When the band of the bend of OH bonded to three Y (the lower in wavenumber of 2 such; 2 modes per cell) at the reacting site before the step O-H* + MoO2Cl2 → O-MoO2Cl* + HCl on hydroxylated bixbyite Y2O3(111), with 3.1 bridging OH per nm² (1.9 nm² cell) is calculated with DFT-PBEsol (remark: such values missed their lab check in r2SCAN+rVV10), the mean harmonic wavenumber weighted by IR intensity is 501 cm⁻¹.
When the band of the O-H stretch of OH bonded to Si (one mode per cell) at the reacting site after the step O-SiMe3* + MoO2Cl2 → O-MoO2Cl* + SiMe3Cl (earlier: SiMe3(NMe2) binds at O-H and loses NMe2 as HNMe2) on α-cristobalite SiO2(101) surface with 4.9 single silanol groups per nm² (1.6 nm² supercell) is calculated with rev-vdW-DF2 (remark: such values missed their lab check in r2SCAN+rVV10; the product may have lower forms), the harm. freq. is 3713 cm⁻¹.
When the band of the C-C stretch of CH3 bonded to C (mixed with the O-C stretch of CH2 bonded to C and O; the higher in wavenumber of 2 such; one mode per cell) at the reacting site after the step O-H* + Si(OEt)4 → O-Si(OEt)3* + EtOH on amorphous InGaZnO4 with 6.9 OH per nm² (1.2 nm² cell) is calculated with rev-vdW-DF2 (remark: such values missed their lab check in r2SCAN+rVV10; one small patch, and a learned potential made the glass; the product may have lower forms), the harm. freq. is 1055 cm⁻¹.
We ran DFT (r2SCAN) on the (B_Ga–Sn_Ga) defect complex in GaAs (charge +1, Cs symmetry, local vibrational mode: the 3rd highest of 3) and found that its harm. freq. is 485 cm⁻¹, its harmonic frequency calculated in the 64-atom host supercell with one k-point is 471 cm⁻¹ and its harmonic vibrational frequency with the defect's ¹¹B replaced by ¹⁰B is 507 cm⁻¹.
When the band of the bend of NH bonded to two Si (the lower in wavenumber of 2 such; one mode per cell) at the reacting site before the step N-H* + N-Hf(NH2)3* → (N)2Hf(NH2)2* + NH3 (earlier: HfCl4 binds at N-H and loses Cl as HCl, then NH3 replaces the grafted group's Cl with NH2, releasing HCl (three times)) on β-Si3N4(0001) with 6.0 NH2 and 6.0 NH per nm² (1.5 nm² cell) is calculated with rev-vdW-DF2 (remark: such values missed their lab check in r2SCAN+rVV10), the harm. freq. is 1183 cm⁻¹.
When the band of the Si-H stretch of SiH bonded to three Si (one mode per cell) at the reacting site before the step N-H* + Hf(NEtMe)4 → N-Hf(NEtMe)3* + HNEtMe on Si(100)-(2×1), with one NH2 and one H on each dimer, and every NH2 on the same side of the row (1.2 nm² cell) is calculated with r²SCAN+rVV10, the harm. freq. is 2123 cm⁻¹, the ν_anh (Morse estimate) is 2041 cm⁻¹ and the harmonic frequency with H replaced by D is 1527 cm⁻¹.
We ran DFT-PBEsol on the band of the bend of CH bonded to two C and N (the higher in wavenumber of 2 such; 2 modes per cell) at the reacting site after the step SiH3(NiPr2) → SiH3* + NiPr2* on clean (110) surface of molybdenum (1.1 nm² supercell) (remark: such values missed their lab check in r2SCAN+rVV10; the product may have lower forms) and found that its mean harmonic wavenumber weighted by IR intensity is 1275 cm⁻¹.
When the band of the antisymmetric deformation of CH3 bonded to Al (mixed with the antisymmetric deformation of CH3 bonded to Al and Rh; 2 modes per cell) at the reacting site before the step Cl* + AlMe2* → AlMe2Cl (earlier: AlMe2Cl monomer dissociates at its bond to Cl) on bare Rh(111) (1.0 nm² cell) is calculated with r²SCAN+rVV10 (remark: such values missed their lab check in r2SCAN+rVV10), the mean harmonic wavenumber weighted by IR intensity is 1425 cm⁻¹ and the harmonic frequency with H replaced by D is 1030 cm⁻¹.